We ran WC on CuNCO (Cm) (+3.6% uniaxial strain along [010], other dimensions held) and found that its uniaxial stress, positive in tension is 1.492 GPa.